DFT results

r²SCAN gives orthorhombic TiRu2O6 [Pbcn, orthorhombic] a ΔHf of -1.8 eV per atom.